First-principles data

We ran r²SCAN+rVV10 on the band of the N-H stretch of weakly hydrogen-bonded NH2 bonded to Hf and Si (one mode per cell) at the reacting site after the step N-H* + Hf(NEtMe)4 → N-Hf(NEtMe)3* + HNEtMe on α-cristobalite SiO2(101) with 4.9 NH2 per nm² (1.6 nm² cell) (remark: such values missed their lab check in r2SCAN+rVV10; one of several forms of this termination; the product may have lower forms; rough for a hydrogen-bonded group) and found that its anharmonic wavenumber (Morse estimate) is 3140 cm-1.
We ran r²SCAN+rVV10 on the band of the less bonded N-H stretch of hydrogen-bonded NH2 bonded to Mo and Si (one mode per cell) at the reacting site after the step Mo(CO)6 → Mo(CO)5* + CO on β-Si3N4(0001) surface terminated with 6.0 NH2 and 6.0 NH per nm² (1.5 nm² supercell) (remark: such values missed their lab check in r2SCAN+rVV10; the product may have lower forms; rough for a hydrogen-bonded group) and found that its anharmonic wavenumber (Morse estimate) is 3283 cm-1.